Simulation summary

Within learned potential, on a structure that it relaxed and DFT didn't, the (001) surface plane of Li3Cu6Al (space group P2_1/m) is found to have a MLIP adsorption energy of O (MLIP-relaxed structure, no DFT relaxation) of -1.84 eV.
Within r2SCAN+rVV10, Sr2Ta5O9 (space group P4/mmm) is found to have an E_f of -2.87 eV per atom.
U2Pt3Al (space group C2/m) was studied in r²SCAN, where its E_f equals -0.93 eV per atom.
Within the study of a defect (r2SCAN, against HSE06's band edges), interstitial S in La3ScO6 (space group R-3) is found to have a defect formation energy (DFE) with E_F at the center of the band gap, under defect-favoring growth conditions of 2.90 eV and an energy to form the interstitial from its elemental reservoir at a mid-gap Fermi level of 1.68 eV.
The (11-21) surface plane of NbSn2 (space group P6_222) was studied in r²SCAN, where its work function equals 4.22 eV.
LiGe2N3 (space group Cmc2_1) was studied in HSE06+D3, where its volume per atom equals 10.7 A^3/atom.
Within r²SCAN, the (10-12) surface plane of Mg4Sb2O9 (space group P-3c1) is found to have a surface energy γ of 1.36 J/m2.
Within r²SCAN, ZrTi2Ge (space group P4_2/n) (NSP calculation) is found to have a density ρ of 5.90 g/cc, a cohesive energy of 5.21 eV per atom and an electronic DOS g(E_F) of 1.055 per eV per atom.
Within r2SCAN+rVV10, LiGeTe2 (space group P-1) is found to have an elongation of the equilibrium crystal shape of 1.5, a Wulff shape flatness of 1.392, a Wulff area fraction of the main facet family of 34 %, a weighted surface energy of the Wulff shape of 0.32 J/m2 and an energy of formation of a 5 nm nanocrystal of -0.404 eV per atom.
Within r²SCAN, Li7AsN4 (space group P-43m) is found to have a volume per atom of 9.0 A^3/atom.
Within r2SCAN+U, the (001) surface plane of Ca3Fe4V6O24 (space group P-1) is found to have a surface energy γ of 0.53 J/m2.
rock-salt YC was studied in r²SCAN, where its volume per atom equals 16.5 A^3/atom.
GaAlSe3 (space group Cc) was studied in r2SCAN+rVV10, where its volume per atom equals 24.6 A^3/atom.
The Co_i defect in Ti4TaC4 (space group I4/m) was studied in r²SCAN, where its E_bind (single Co interstitial) equals -2.58 eV, its relaxation volume Ω_rel of an interstitial cobalt atom equals 9.3 Å³ and its change in total cell magnetisation on addition of one cobalt atom equals 0.00 μ_B.
Within r²SCAN, LiNi3Si (space group Cmcm) is found to have an E_f of -0.36 eV per atom.
Cd16Be7RhO24 (space group P1) was studied in r²SCAN, where its bulk modulus B equals 125 GPa.
Fe3AlSi2 (space group P-3m1) was studied in r²SCAN, where its average formation energy E_f for a vacancy set equals 1.23 eV.
The (13-3) surface plane of α-Na2PtO3 was studied in r²SCAN, where its surface energy γ equals 1.15 J/m2.
The (10-13) surface of BaAuSb (space group P63/mmc) was studied in r²SCAN, where its work function equals 2.76 eV.
orthorhombic antiperovskite Ba3GeO was studied in r2SCAN+rVV10, where its density ρ equals 5.46 g/cc, its decomposition energy (negative if stable) equals -34 meV/atom and its cohesive energy equals 4.28 eV per atom.
The (023) surface of Ba2MgAsP (space group Cmc21) was studied in r²SCAN (remark: may be polar), where its surface energy γ equals 0.62 J/m2.
The (130) surface plane of Zr4AlN2 (space group Cmcm) was studied in r²SCAN (remark: on (130), with the saddle 0.42 eV below the gas), where its H2 dissociation barrier starting from the gas-phase molecule at the r2SCAN level equals 0 eV.
Within r2SCAN+rVV10, bcc Nb is found to have a bulk modulus B of 179 GPa. As measured, Nb (Im-3m) has a bulk modulus of 171 GPa (isothermal, K' fixed at ultrasonic value, high-pressure X-ray diffraction).
Within HSE06, Ba3Ga3SbSi2O14 (space group P321) is found to have a calculated band gap E_g of 5.38 eV.